Simulation summary

| crystal | symmetry | system | functional | remark | result |
|---|---|---|---|---|---|
| β-Ga$_2$O$_3$ | C2/m, no. 12 | P-for-Ga substitution, charge +2, at a 4-fold site of Ga, Cs symmetry, local vibrational mode: the highest of 4 | HSE06 at r2SCAN's lattice | its lab check passed, but had no case like this | harmonic wavenumber ν̃ 1029 1/cm |
| amorphous phase of InGaZnO$_4$ (3 K/ps quench) | - | In atom (bonded to 5 O; 2.53 Å from the defect) at an O vacancy holding one H (charge +1; as H on metal; the missing O was bonded to 3 In and 1 Zn; nearest metals In at 2.1 Å, In at 2.1 Å, In at 2.5 Å, Zn at 2.7 Å and Ga at 3.1 Å) | HSE06 on r2SCAN geometries | such values missed their lab check, which had only other elements; a learned potential made the glass | C_Q(¹¹⁵In) 223 MHz |